TaAu2Ga (Cmmm) by DFT-r2SCAN → electronic density of states near the Fermi level (within about 0.4 eV) 0.441 states/eV per atom, highest Γ-point phonon frequency of the simulation cell 148.2 1/cm
Ir5Ni (P4/mmm) by DFT (LDA) → electronic density of states near the Fermi level (within about 0.4 eV) 1.124 states/eV per atom
Li2MgIr3Ni3Ga3 (Imm2) by DFT-PBEsol → electronic density of states near the Fermi level (within about 0.4 eV) 0.308 states/eV per atom, G_H 77.09 GPa, Young's modulus E in the Hill approximation 201.1 GPa, highest Γ-point phonon frequency of the simulation cell 473.7 1/cm, enthalpy of mixing ΔH_mix from the F-43m end members MgIrNiGa and LiIrNiGa -6.512 meV per atom, ν_VRH 0.304
TiAlMoNi (Cmm2) by DFT-PBEsol → electronic density of states near the Fermi level (within about 0.4 eV) 0.862 states/eV per atom, highest Γ-point phonon frequency of the simulation cell 344.3 1/cm
Ti6Se5O (P-62m) by BEEF-vdW → electronic density of states near the Fermi level (within about 0.4 eV) 0.395 states/eV per atom
HfSnSe4 (P2/m) by r²SCAN+D3(BJ) → electronic density of states near the Fermi level (within about 0.4 eV) 0.208 states/eV per atom, enthalpy of mixing ΔH_mix from the P-3m1 end members SnSe2 and HfSe2 56.27 meV per atom
Y2Ag3AuIn2 (P-4m2) by DFT-PBEsol → electronic density of states near the Fermi level (within about 0.4 eV) 0.367 states/eV per atom, highest Γ-point phonon frequency of the simulation cell 176.2 1/cm, enthalpy of mixing ΔH_mix from the Fm-3m end members YAg2In and YAu2In -6.109 meV per atom
Lu6NbO12 (R-3) by DFT-PBEsol → electronic density of states near the Fermi level (within about 0.4 eV) 0.497 states/eV per atom, G_H 71.27 GPa, Young's modulus E in the Hill approximation 187.6 GPa, C11 268.9 GPa, C12 139.5 GPa, C13 104.5 GPa
HfPd3 (Pm-3m) by rSCAN → electronic density of states near the Fermi level (within about 0.4 eV) 0.407 states/eV per atom
Bi2Sn3P6 (R3m) by r²SCAN+SOC → electronic density of states near the Fermi level (within about 0.4 eV) 0.262 states/eV per atom
TaNbPt2Pd8 (C2/m) by vdW-DF-cx → electronic density of states near the Fermi level (within about 0.4 eV) 0.648 states/eV per atom
GaAs2 (Pa-3) by rSCAN (remark: doubtful) → electronic density of states near the Fermi level (within about 0.4 eV) 0.491 states/eV per atom
NiB (C2/m) by DFT-HSE06 → electronic density of states near the Fermi level (within about 0.4 eV) 0.149 states/eV per atom, highest Γ-point phonon frequency of the simulation cell 777.9 1/cm
CoNiAl4 (P4/mmm) by DFT-PBEsol → electronic density of states near the Fermi level (within about 0.4 eV) 0.551 states/eV per atom, highest Γ-point phonon frequency of the simulation cell 334.8 1/cm
Cd2Pd3Si (R-3m) by DFT-HSE06 → electronic density of states near the Fermi level (within about 0.4 eV) 0.227 states/eV per atom, highest Γ-point phonon frequency of the simulation cell 405.0 1/cm
Sc2PdZn (P4/mmm) by BEEF-vdW → electronic density of states near the Fermi level (within about 0.4 eV) 0.787 states/eV per atom
Ba2Pt2SnSbGe4 (Amm2) by WC (remark: doubtful: the average over energy may be far from the value at the Fermi level itself, and can even change the other way) → electronic density of states near the Fermi level (within about 0.4 eV) 0.336 states/eV per atom
Lu2BiTe (C2/m) by DFT-PBEsol → electronic density of states near the Fermi level (within about 0.4 eV) 0.408 states/eV per atom, highest Γ-point phonon frequency of the simulation cell 142.3 1/cm
Pd3TeSe (R3) by DFT-HSE06 → electronic density of states near the Fermi level (within about 0.4 eV) 0.285 states/eV per atom, highest Γ-point phonon frequency of the simulation cell 211.6 1/cm, enthalpy of mixing ΔH_mix from the R32 end members Pd3Te2 and Pd3Se2 -1.779 meV per atom
L10 PtPd by DFT (LDA) → electronic density of states near the Fermi level (within about 0.4 eV) 1.204 states/eV per atom
WNbS2TeSe (Pm) by DFT (LDA) → electronic density of states near the Fermi level (within about 0.4 eV) 0.410 states/eV per atom
HfZrTi2Ta4Ge4 (Amm2), 16 GPa by rev-vdW-DF2 → electronic density of states near the Fermi level (within about 0.4 eV) 0.516 states/eV per atom
HfTe2Se (P2_1/m) by BEEF-vdW → electronic density of states near the Fermi level (within about 0.4 eV) 0.256 states/eV per atom, enthalpy of mixing ΔH_mix from the P21/m end members HfSe3 and HfTe3 2.300 meV per atom
LaScOTe2 (P4/nmm) by DFT-r2SCAN (remark: doubtful) → electronic density of states near the Fermi level (within about 0.4 eV) 0.236 states/eV per atom